Simulation summary

At the r²SCAN level, an As-on-Zr substitution (AsZr) in monoclinic zirconium(IV) oxide (in the q = -1 charge state) shows a q_Bader(Zr) for one atom 3.5 Å from the defect center of 2.66 e, an average Bader charge of 2 O atoms 3.5 Å from the defect center of -1.33 e, a q_Bader(Zr) for one atom 3.6 Å from the defect center of 2.66 e, a q_Bader(Zr) for one atom 3.7 Å from the defect center of 2.65 e, a q_Bader(O) for one atom 3.7 Å from the defect center of -1.30 e and a q_Bader(O) for one atom 4.7 Å from the defect center of -1.30 e.